Computed values

r2SCAN meta-GGA predicts that RhRu₅Ta₆(100) surface (C2/m, No. 12) (18.7-Å-thick slab) has a mean distance to the nearest neighbour of 2.643 Å, a distance between the film's outermost nuclei of 16.90 Å and a shortest distance between two atoms of 2.569 Å. HSE06 hybrid DFT gives a (001)-cut slab of ScSe₂ (roughly 10 angstroms thick) an electron affinity of 3.9 eV. TM predicts that Mg substituting for Ti (site 2 of 2) in D024 TiPt3 (P63/mmc) (1 in 12) (remark: doubtful: it includes the strain energy of another functional's geometry) has a substitution energy of 0.5 eV. OFR2 predicts that Fe₃In₂Ni₃Pt₈ (Fmm2, No. 42) has a net magnetic moment of 0.8 μB/atom. PET-OMat-S (machine-learned potential) predicts that S on the P site (SP) (next to 1 Al, 2 Ga and 1 In) in Al₃Ga₄InP₈ (P4̄2m, No. 111) (substituted fraction x = 1/16) has a substitution energy of -0.3 eV. DFT (PBEsol) gives BaIn₅Y₄(110) surface (P4/mmm, No. 123) (5.3-Å-thick slab) a work function of 3.3 eV. DFT (PBEsol) predicts that Lu on the Sc site (LuSc) in ScTi₃ (P6₃/mmc, No. 194) (substituted fraction x = 1/6) has a density of states within about 0.4 eV of the Fermi level of 1.256 states/eV per atom. r2SCAN meta-GGA gives the (100) surface of KFeAgF6 (C2) (8.8 Å film) an electron affinity of 7.1 eV.